HSE06 run on triclinic Li₂₅Zr₁₂CN₂₃ (space group P1) finished: computed Eg (with SOC) = 2.45 eV
HSE06+D3 run on tetragonal HgCd₃Ge₂S₈ (space group P4̄) finished: computed Eg (with SOC) = 2.87 eV, decomposition energy (negative if stable) = 9 meV per atom
HSE06 run on tetragonal Na₄In₃GaGe₄Se₁₆ (space group P4̄) finished: computed Eg (with SOC) = 2.70 eV